Calculated properties

Formula; Space group; Case; Functional; Remark; Result
amorphous InGaZnO4 of low density (5.24 g/cm³); -; "O atom (bonded to 2 In and 1 Ga; 3.71 Å from the defect) at an O vacancy holding one H (charge +1; as H on metal; the missing O was bonded to 2 In and 2 Zn; nearest metals In at 2.2 Å, Zn at 2.3 Å, Zn at 3.2 Å, In at 3.3 Å and Ga at 3.5 Å)"; HSE06 on r²SCAN geometries; "such values missed their lab check; a learned potential made the glass; includes a lasting rearrangement of the glass"; quadrupole coupling C_Q of ¹⁷O 5.40 MHz
gas-phase dissociative electron attachment e⁻ + TaCl3(OMe) → TaCl2(OMe) + Cl⁻; -; -; ωB97M-V//ωB97X-D3(BJ); "not checked against measurements; spin-contaminated"; thermochemical threshold energy at 0 K 0.63 eV
aqueous [TeO(C2H3O2)(OH)4]⁻; -; "octahedral, singlet, ligand bound by 1 carboxyl O; ligand, in any protonation state: acetate"; B3LYP-D4/C-PCM with no outer waters; -; "bond length from Te to the ligand's carboxyl O 2.148 Å; bond length from Te to oxo 1.855 Å; shortest bond length from Te to hydroxide 1.960 Å; longest bond length from Te to hydroxide 2.001 Å"
reaction Ir(CH₂CHCH₂)₂* + H* → Ir(CH₂CHCH₂)* + CH₃CHCH₂* on the Al/Ir-terminated IrAl(110) surface; -; -; optB88-vdW//rev-vdW-DF2; "the same calculation in rev-vdW-DF2 missed its lab check; a bond is so stretched that an adsorbate may be little more than its pieces; the path may not begin at the reactant's pose"; activation barrier from the separately adsorbed reactants 0.80 eV
organosilicate glass (SiCOH) with one methyl group to each Si (modelled as Si22C22O33H66); -; reaction Si-O + H2O → Si-OH + H-O of one molecule with one Si-O bond, at one 1.63 Å bond picked as typical, with the attacked Si bonded to 3 O and 1 C, and the leaving O to 2 Si at an angle of 130° to the bond, in the product; r²SCAN+rVV10; the glass is a bond-switching model; "distance from the attacked Si to the leaving O 3.05 Å; distance from the attacked Si to the molecule's O 1.65 Å; distance from the molecule's O to the transferred H 1.85 Å; distance from the leaving O to the transferred H 0.98 Å"
Ti5Si3; P63/mcm; stoichiometric crystal; RPBE + transition-state theory with r²SCAN vibrations; "the same calculation in r2SCAN missed its lab check on diffusion in compounds; a lower path may exist"; "Arrhenius activation energy at 300 °C of the net-transport (not tracer) diffusivity of Si (along c) 3.84 eV; log10 of the net-transport (not tracer) diffusivity of Si in cm²/s at 100 °C (along c) -51.2; log10 of the net-transport (not tracer) diffusivity of Si in cm²/s at 300 °C (along c) -33.2; log10 of the net-transport (not tracer) diffusivity of Si in cm²/s at 400 °C (along c) -28.2"
m-hafnium dioxide; -; P_Hf defect, spin-polarized, total moment 1 μB at charge state 0 and 0 μB at charge state -1; DD-r²SCAN; "one charge is never the lowest (negative U); such values missed their lab check"; emission width at 0 K (electron capture at charge 0) 0.66 eV
RuH₂(PF₃)₄ on Ru(0001) with 5.7 preadsorbed CO per nm²; -; 1.59 nm² of surface per periodic cell; rev-vdW-DF2; "this method missed its lab check on clean surfaces; it may split as it lands"; adsorption energy (negative if bound) -1.80 eV